DFT results

BaBiHgK (space group F-43m) by r²SCAN+rVV10 => average K Bader charge 0.72 e, average Ba Bader charge 1.25 e, average Hg Bader charge -0.47 e, average Bi Bader charge -1.51 e
CmNbO4 (space group P2/c) by DFT (r2SCAN) => mean net atomic charge of curium from Bader analysis 2.20 e, average Nb Bader charge 2.81 e, average O Bader charge -1.25 e
Fr4NpO5 (space group I4) by r²SCAN+U => average Fr Bader charge 0.84 e, average Np Bader charge 2.69 e, average O Bader charge -1.21 e
Dy2Mn3Si5 (space group P4/mnc) by DFT (r2SCAN) => average Dy Bader charge 1.50 e, average Mn Bader charge 0.13 e, average Si Bader charge -0.68 e
BLa6N3O6 (space group Cmcm) by DFT (r2SCAN) => average La Bader charge 2.04 e, average B Bader charge 2.14 e, average O Bader charge -1.39 e, average N Bader charge -2.00 e
CrF6NaZn (space group P-31c) by r²SCAN+U => average Na Bader charge 0.92 e, average Zn Bader charge 1.51 e, average Cr Bader charge 2.05 e, average F Bader charge -0.75 e
Ga2I3 (space group P21/c) by r²SCAN+rVV10 => average Ga Bader charge 0.67 e, average I Bader charge -0.44 e
dysprosium orthoarsenate (space group I41/amd) by DFT (r2SCAN) => average Dy Bader charge 2.31 e, average As Bader charge 2.85 e, average O Bader charge -1.29 e